First-principles data

compound, symmetry, system, functional, remark, result
gaseous trimethylaluminium dimer (Al2Me6), -, "C atom (bonded to 3 H and 2 Al; one of 2 alike), isolated molecule", r2SCAN on r2SCAN+rVV10 geometries, -, "Bader charge of C (ground state) -0.84 e; Bader charge of C (with the core hole, counting its charge) -1.45 e"
gas-phase reaction Al(N(CH3)2)2I → Al(N(CH3)2)(CH3N)I + CH3, -, -, ωB97M(2)//PBE0-D3(BJ), not checked against measurements, reaction enthalpy at 298 K 370.7 kJ/mol
amorphous Al2O3 with 7.2 F per nm², -, "surface F atom (bonded to Al, and to Al of the adsorbate; 0.4 Å above the adsorbate-free surface's top heavy atom) beside intact adsorbed AlCl3, coverage 0.90 per nm²", PBEsol ΔSCF on r2SCAN+rVV10 geometries, "its lab check passed, but had no case like this; one small patch, and a learned potential made the glass; the surface is metastable, as it has a lower form; a bond of the surface opens", "core-level F 1s binding energy (from the vacuum level of the adsorbate-free surface, calibrated to one measured line) 693.67 eV"
gaseous W(CO)3(N2)⁺, -, "doublet, cation of: tricarbonyl(dinitrogen)tungsten", PBE0-D3(BJ)//ωB97X-D3(BJ), -, electronic energy of the quartet relative to the doublet 0.38 eV
gaseous SiOI, -, name: iodooxosilicon, CCSD(T)//ωB97X-D3(BJ), not checked against measurements, vertical ionization energy 9.28 eV; vertical electron affinity 2.72 eV; adiabatic electron affinity 3.36 eV; anion vertical detachment energy 3.59 eV
BAs, "F-43m, no. 216", "Te on As's site at the coherent twin boundary on (111), rotational twin, defect charge q = +1", r2SCAN (VASP), -, Bader charge of Te (on the site nearest the fault plane) 0.0 e; shortest Te-B distance (on the site nearest the fault plane) 2.225 Å; displacement of Te off its site (on the site nearest the fault plane) 0.00 Å; Bader charge of Te (far from the fault) 0.0 e; shortest Te-B distance (far from the fault) 2.221 Å; displacement of Te off its site (far from the fault) 0.00 Å
O at the (11-24)[1-100] symmetric tilt grain boundary in hcp Ru, -, "interstitial site, solute coverage 1.55 atoms/nm²", DFT-r2SCAN, -, "shortest O-Ru distance 1.95 Å; Bader charge of the O solute -0.99 e; expansion normal to the boundary, relative to the clean one 0.08 Å"
Co-decorated Σ9 (114)[1-10] symmetric tilt grain boundary in bcc W, -, "substituted for W, areal solute concentration 1.17 atoms/nm²", DFT-r2SCAN, -, "shortest Co-W distance 2.48 Å; Bader charge of the Co solute -0.59 e; expansion normal to the boundary, relative to the clean one -0.10 Å"
gaseous Ru(CO)3(PF3), -, name: tricarbonyl(trifluorophosphine)ruthenium, binary-encounter-Bethe (BEB) theory on Hartree-Fock orbitals with an ωB97M-V threshold, not checked against measurements; Hartree-Fock's electronic state may differ from DFT's, "electron-impact ionization rate coefficient (Maxwellian electrons, kT = 2 eV) 4.2e-16 m³/s; electron-impact ionization rate coefficient (Maxwellian electrons, kT = 3 eV) 2.8e-15 m³/s; electron-impact ionization rate coefficient (Maxwellian electrons, kT = 5 eV) 1.7e-14 m³/s; electron-impact ionization rate coefficient (Maxwellian electrons, kT = 10 eV) 9.4e-14 m³/s"
porous OSG (SiCOH) network of composition Si27C18O45H54 with three Si atoms for every two methyl groups, -, "reaction Si-O + H2O → Si-OH + H-O of one molecule with one Si-O bond, one bond chosen as representative, 1.63 Å long, coordination 3 O + 1 C at the attacked Si and 2 Si at the leaving O, angle at that O 133°", r2SCAN on r2SCAN+rVV10 geometries, "barely checked against measurements; the glass is a bond-switching model; probably about 0.2 eV too low, to judge by coupled cluster on molecules", transition-state energy (relative to the free gas and the empty glass) 1.60 eV; activation barrier (from the molecule's lowest state beside the bond) 1.81 eV
MgGa2, "Pbam, no. 55", "DFT-r2SCAN optimised structure, c0 < a0 < b0", DFT-r2SCAN, -, mean Fermi velocity 8.44 ×10⁵ m/s
a-InGaZnO4 model prepared by cooling at 270 K/ps, -, "O atom (bonded to 3 Ga; 2.78 Å from the defect) at an O vacancy holding one H (charge +1; as H on metal; the missing O was bonded to 1 In, 1 Ga and 2 Zn; nearest metals Ga at 1.9 Å, In at 2.2 Å, Zn at 2.3 Å, Zn at 2.5 Å and Zn at 3.6 Å)", HSE06 on r2SCAN geometries, such values missed their lab check; a learned potential made the glass; includes a lasting rearrangement of the glass, quadrupole coupling C_Q of ¹⁷O 5.29 MHz
"1,3-dimethylimidazol-2-ylidene adsorbed on bare Mo(110)", -, "coverage 0.89 per nm², intact", r2SCAN+rVV10, this method missed its lab check, adsorption energy (negative if bound) -3.68 eV
"thermally driven atomic layer deposition of TiSi2 on TiSi2(111) (C54 phase, Si termination) with the TiF4 half-cycle followed by the SiH2Cl2 half-cycle", -, "doses: 10 Pa for 2 s then 100 Pa for 10 s, with 5 s purges", a mean-field microkinetic model on r2SCAN+rVV10//rev-vdW-DF2 (worse than guessing on published processes), "this model missed its lab check; some by-products' volatility is assumed; saturation is unsure, as dense layers rebuild the surface; self-limited growth; the amount may depend on the film's assumed reach; the outcome rests on a by-product's vapour pressure, which is very unsure", net Si growth per cycle (400 °C) 8.9 atoms/nm²; net Ti growth per cycle (400 °C) 4.5 atoms/nm²
the reaction CH3NHCHC* → CH2NHCHC* + H* on Ni(111), -, -, r2SCAN+rVV10//rev-vdW-DF2, not checked against measurements, reaction energy (each species adsorbed separately) 0.37 eV
gaseous InMeI2, -, name: diiodo(methyl)indium, ωB97X-D3(BJ), -, zero-point energy 1.010 eV; highest harmonic wavenumber 3189 cm-1
the gas-phase reaction AlH2(EtCp) → AlH2 + EtCp, -, -, ωB97M-V//PBE0-D3(BJ), not checked against measurements, reaction enthalpy at 298 K 345.5 kJ/mol
amorphous SiO2 with 4.1 OH per nm², -, "reaction O-H* + RuCpEt(CO)2 → O-Ru(C5H5)(CO)2* + C2H6 (RuCpEt(CO)2 = dicarbonyl(cyclopentadienyl)(ethyl)ruthenium) at a full inhibitor layer of (dimethylamino)trimethylsilane (bound by SiMe3(NMe2) + H* → SiC3H9* + C2H7N; 2.8 per nm²), less one molecule per cell,, 1.45 nm² cell", r2SCAN+rVV10, not checked against measurements; one patch of a glass that a learned potential made; the slab has a lower form, reaction energy (from the separated reactants to the adsorbed products) -0.17 eV; reaction energy (from the separated reactants to the separated products) -0.34 eV
HfN, Fm-3m, "W migration by the vacancy mechanism, on Hf's site, paired with a vacancy of Hf, rich limits set by the pure elements or spontaneous vacancies, ignoring other compounds", optB86b-vdW on r2SCAN geometries, the same calculation in r2SCAN missed its lab check; diffusion in real samples may be far faster, activation energy of diffusion with equilibrium vacancies (Hf-rich) 5.80 eV; activation energy of diffusion with equilibrium vacancies (N-rich) 4.14 eV
bare Co(0001) slab, -, "reaction C4H9S* → C4H9* + S* at a full inhibitor layer of butanethiol (bound by BuSH → C4H9S* + ½ H2; 6.1 per nm²), cell footprint 1.47 nm²", transition-state theory on r2SCAN+rVV10, this method missed its lab check on layers' densities and losses; other bonds change too, "Arrhenius activation energy of the forward reaction (250 °C) 0.94 eV; log10 of the prefactor of the forward reaction in s⁻¹ (250 °C) 13.2; log10 of the rate constant of the forward reaction in s⁻¹ (250 °C) 4.1; log10 of the forward rate per site in s⁻¹, ignoring the reverse reaction (250 °C) 4.1"
an adlayer of CHC on Si-terminated NbSi2(10-12), -, 1.53 nm² cell, RPBE//rev-vdW-DF2, not checked against measurements; the surface itself rearranges, "mean formation energy per adsorbate (6.5 per nm², against CH4(g) and H2(g)) 3.61 eV; mean formation energy per adsorbate (7.8 per nm², against CH4(g) and H2(g)) 3.73 eV; mean formation energy per adsorbate (9.1 per nm², against CH4(g) and H2(g)) 3.79 eV"
gas-phase reaction HfCp(NMe2)3 + HF → HfCpF(NMe2)2 + HNMe2, -, -, transition-state theory on ωB97M-V//PBE0-D3(BJ), not checked against measurements; the reactants first form a complex; the barrier from the reactants' complex may be much higher; at the collision or kT/h limit, log10 of the rate per molecule in s⁻¹ under 100 Pa of the co-reactant (200 °C) 6.9
the gas-phase dissociation 4-CF3C6H4NH2 → C7H4F3 (SMILES FC(F)(F)c1cc[c]cc1) + NH2, -, parent molecule: 4-(trifluoromethyl)aniline, PBE0-D3(BJ)//ωB97X-D3(BJ), not checked against measurements, bond dissociation energy at 0 K 4.52 eV
wurtzite AlN with Mg on 25% of the cation sites and W on 8.33% of the cation sites, -, "stress-free, one quasi-random Al32Mg12W4N48 cell", DFT (LDA), "the gap is narrow, which makes responses unsure", static permittivity perpendicular to c (at fixed strain) 10.08; static permittivity along c (at fixed strain) 12.30
amorphous Si3N4 with 4.3 NH2 and 4.3 NH per nm², -, "etch step (*N)3SiF + HF(g) + H2O(g) → (*N)2SiF2 + *NH + H2O(g) (HF breaking the Si-N back bond, with H2O as the proton's relay), starting geometry around one Si atom: Si-F bond of 1.59 Å, Si-N bonds of 1.73, 1.76 and 1.78 Å, in a cell of 1.16 nm²", r2SCAN+rVV10, "one patch of a glass that a learned potential made; one site of one small amorphous model; the surface is metastable, as it has a lower form", zero-point correction to the activation barrier (from the adsorbed state) 0.00 eV; zero-point correction to the transition-state energy (relative to the separated reactants) 0.17 eV; zero-point correction to the co-adsorption energy of both molecules before reaction 0.18 eV
ScAl7N8, "Cm, no. 8", "Ni-for-Al substitution (NiAl), ordered alloy, Wyckoff position 2a, coordinated by 4 N at an average distance of 1.91 Å", DD-RSH-CAM, a further charge may be stable; this method missed its lab check, lowest stable charge -1 e
the aqueous oxidation of the Ge-H bond of GeH(GeH3)2-H (a cluster model of germanium) by HO2⁻, -, "1 further explicit water, etchant at 1 mol/L, one-step oxidation", LC-ωPBE-D3(BJ)/SMD//B3LYP-D4, "this method missed its lab check; with so few waters the separated reactants lie too high, so the etchant seems too reactive; ωB97M-V's barriers for Ge and SiGe are far above those from measured etch rates", "Gibbs energy barrier at 25 °C (largest rise from the reactants or any minimum reached first) 151.4 kJ/mol; log10 of the Eyring rate per bond in s⁻¹ (25 °C, 1 mol/L of etchant) -13.7"
the gas-phase dissociative electron attachment e⁻ + SnMeCl3 → SnMeCl2⁻ + Cl, -, -, r2SCAN-D4//ωB97X-D3(BJ), not checked against measurements, thermochemical threshold energy at 0 K 0.70 eV
a-HfO2 slab with 6.7 surface OH per nm², -, "dimethylbis(methylcyclopentadienyl)hafnium adsorbed on a full inhibitor layer of (dimethylamino)trimethylsilane (bound by SiMe3(NMe2) + H* → SiC3H9* + C2H7N; 2.5 per nm²), less one molecule per cell,, cell footprint 1.19 nm²", optB88-vdW//r2SCAN+rVV10, not checked against measurements; one patch of a glass that a learned potential made, molecular adsorption energy (negative if bound) -1.33 eV
"ZrO2:Ga,Sc (antipolar Pbca, Ga = 3.12% of cations, Sc = 3.12% of cations, compensating V_O = 1.56% of O sites)", -, "fully relaxed, single Zr30GaScO63 SQS", HSE06 on r2SCAN+rVV10 geometries, not checked against measurements, calculated band gap (counting any defect levels) 5.24 eV
"indium gallium oxide (amorphous, 1 In per 2 Ga)", -, "Ga atom (bonded to 4 O at 1.81 to 1.88 Å) (the higher in coupling of 2 such), defect-free, melt-quenched sample 1", r2SCAN with semicore states, such values missed their lab check; a learned potential made the glass, quadrupole coupling C_Q of ⁷¹Ga -12.5 MHz
anosovite-type Ta3N5, -, "Br-for-N substitution (BrN), occupying 8f with 3 Ta neighbours at an average 2.01 Å", DFT-HSE06, -, "distance from the Br atom to its nearest neighbour, Ta (charge +2) 2.53 Å; displacement of the Br atom from the lattice site (charge +2) 1.09 Å"